At the r2SCAN on HSE06 geometries level, the vacancy–vacancy complex (VGa–VO) in InGaZnO4 (indium gallium zinc oxide) (P2/m) (Ga and Zn ordered in rows, charge 0, spin 1/2, on the O site with 2 Ga and 2 Zn at a mean 1.99 Å, about C1 symmetry, nucleus: O with 2 Ga at 1.88 to 2.17 Å and 2 Zn at 1.99 to 2.00 Å, 2.55 Å from the atom with the most spin) (remark: the sign means little, as η is near 1) shows a quadrupolar coupling constant χ of oxygen-17 of -2.62 MHz.
According to HISS, the Sr–H complex (Sr_{Hf}–H_{i}) in monoclinic hafnium(IV) oxide (P21/c) (N↑ − N↓ equivalent to 0 μB at q = +1 and 1 μB at q = 0) (remark: one charge is never the lowest (negative U); such values missed their lab check) has a vertical emission energy for radiative capture of an electron by the defect in charge state +1 of 0.30 eV.
According to DFT-HSE06, a Cl substitutional (ClSi) in elemental silicon-I (remark: a charge may not be stable) has a highest thermodynamically stable charge state of 2 e.
According to DFT-r2SCAN, MoSi2 (moly disilicide) (I4/mmm) (C11b crystal, stretched equibiaxially in the (110) plane, thickness unconstrained) has an initial biaxial modulus of 572 GPa.
According to DFT-r2SCAN, the Cl–vacancy complex (ClSe–VSe) in 2H-tungsten(IV) selenide (2H polytype, at the measured lattice, charge -1, atom: Cl with 3 W at 2.43 to 2.45 Å, part of the defect) has a QTAIM atomic charge of Cl in the ground state of -0.58 e.
According to r2SCAN+rVV10, a shorted capacitor of monoclinic (P21/c) ZrO2 (001) between Ti-ended TiN(111) electrodes (8 cation planes thick, clamped to the polar phase's lattice, twofold axis a along the polar phase's long axis, rock-salt TiN strained to fit the film, abrupt single-domain model) (remark: not checked against measurements) has a magnitude of the normal component of the electric field within the film of 0.0 MV/cm.
At the r2SCAN+rVV10//rev-vdW-DF2 level, the elementary step CHOH* → COH* + H* at the Al/Ir-terminated (110) surface of IrAl (remark: not checked against measurements) shows a ΔE of reaction with adsorbates at infinite separation of -0.33 eV.
According to transition-state theory on ωB97M-V, the gas-phase reaction Ir(EtCp)(cod) + NH3 → Ir(NH2)(cod) + EtCpH (cod: 1,5-cyclooctadiene) (remark: not checked against measurements; the saddle lies below the separated products; a species has a lower, rearranged form; the barrier from the reactants' complex may be much higher) has a log10 of the pseudo-first-order rate coefficient (s⁻¹) at 200 °C under 100 Pa of the co-reactant of -16.6, a log10 of the pseudo-first-order rate coefficient (s⁻¹) at 300 °C under 100 Pa of the co-reactant of -12.1 and a log10 of the pseudo-first-order rate coefficient (s⁻¹) at 400 °C under 100 Pa of the co-reactant of -10.0.
At the r2SCAN+rVV10 level, a free-standing cubic (P-43m) ZrO2(111) slab with 5 cation layers (at +1.5% biaxial strain, bare, held to its symmetry) (remark: not checked against measurements; keeps its phase only while its symmetry is held; the k-mesh can miss a band edge) shows a depth of the valence band maximum below the higher of the two surface vacuum levels of 6.84 eV, an E_vac − E_VBM at the surface with the lower E_vac of 6.75 eV, an electron affinity of the surface with the higher vacuum level of 2.83 eV, an E_vac − E_CBM on the side where the vacuum level is lower of 2.75 eV and a calculated E_gap (counting any surface states) of 4.0 eV.
According to PBE0-D3(BJ)//ωB97X-D3(BJ), the gas-phase dissociative ionization e⁻ + RuCpMe(CO) → RuCp(CO)⁺ + CH3 + 2 e⁻ (remark: not checked against measurements) has a 0 K thermochemical limit for the reaction of 8.94 eV.
At the RPBE//rev-vdW-DF2 level, the reaction Rh(cod)(Cp)* + O* → Rh(cyclo[CCHCHCHCH])(cod)* + OH* on Rh(111) (cod: 1,5-cyclooctadiene) (remark: this method puts whole depositions too far uphill) shows a ΔE of reaction with adsorbates at infinite separation of -0.75 eV.
According to r2SCAN-D4//ωB97X-D3(BJ), the gas-phase ligand exchange Hf(CH3O)4 + AlH3 → HfH(CH3O)3 + AlH2(CH3O) (remark: not checked against measurements) has a ΔH_rxn at 298 K of 21.9 kJ/mol.
According to LC-ωPBE-D3(BJ)/SMD//B3LYP-D4, F⁻ attack on a Si(OH)3-OSiH3 cluster representing SiO2 with Si–O bond rupture in aqueous medium (2 additional explicit H₂O, etchant at 1 mol L⁻¹, associative reaction path) (remark: this method missed its lab check) has a G(reactant complex) − G(separated reactants) at 25 °C of 1.7 kJ/mol, a G_rel of the 1st TS (forming Si–F bond, 25 °C, zero at separated reactants) of 31.7 kJ/mol, a ΔG(separated reactants → intermediate adduct) at 25 °C of 16.4 kJ/mol, a ΔG_TS2 relative to the free reactants (Si-O breaking, T = 25 °C) of 51.3 kJ/mol and a ΔGPC relative to isolated reactants (T = 25 °C) of 23.7 kJ/mol.
At the r2SCAN ΔSCF on r2SCAN+rVV10 geometries level, a C atom (in C4H4S; bonded to H and 2 C, and to Co of the surface; C-C 1.41 to 1.45 Å, C-surface Co 2.06 Å) of reacted thiophene (rearranged) on clean Co(0001) (coverage = 1.19/nm2) (remark: its lab check passed, but had no case like this; other products may be lower) shows a binding energy of the C 1s photoemission line (zero at the Fermi level, calibrated using one measured line) of 284.10 eV.
According to DFT-r2SCAN, O-deficient, Ca-doped monoclinic ZrO2 (P21/c), 9.38% of cation sites holding Ca and 4.69% of O sites empty for charge neutrality (fully relaxed, single Zr29Ca3O61 SQS) (remark: not checked against measurements) has a shortest cell edge in the pseudocubic setting of 5.192 Å, an intermediate pseudocubic lattice constant of 5.212 Å and a longest pseudocubic lattice constant of 5.349 Å.
At the HSE06-D3//r2SCAN+rVV10 level, TiCl4 adsorbed on bare GaN(10-10) (coverage 1.01 per nm², intact) (remark: not checked against measurements; partly dissociated, with a bond stretched by over 18%) shows an energy of adsorption, negative when adsorption is favorable of -3.89 eV.